| formula | functional | remark | energy barrier for interstitial fluorine migration parallel to [001] [eV] | energy barrier for interstitial fluorine migration parallel to [1-20] [eV] |
|---|---|---|---|---|
| F diffusion along the Σ5 (210)[001] symmetric tilt grain boundary in fcc Rh | RPBE | the same calculation in r2SCAN missed its lab check | 0.59 | 1.03 |